First-principles data

crystal  space group  functional  volume [Å³ per atom]
BaSr2Ru3O9  No. 160  DFT (r2SCAN)  13.2